{"formula": "amorphous phase of In-Ga-Zn-O with 10:1:1 cation stoichiometry", "case": "Ga atom (with a share of the trapped electrons; neighbours O at 1.84, 1.85 and 1.94 Å; nearest metal In at 2.81 Å; 2.66 Å from the defect) at interstitial H (charge -1; as a hydroxyl; nearest metals In at 2.6 Å, Ga at 2.7 Å, In at 2.7 Å, In at 2.7 Å and In at 2.8 Å)", "xc": "LAK ΔSCF on r2SCAN geometries", "remark": "not checked against measurements; a learned potential made the glass; it may ionize in a larger cell; metals trap two of the electrons, and in HSE06 such forms are almost never as stable as charge +1; without the cell's charged background, about 0.2 eV higher per unit of positive charge", "Ga 2p XPS binding energy shift vs. the mean over Ga atoms in the defect-free film [eV]": -0.73}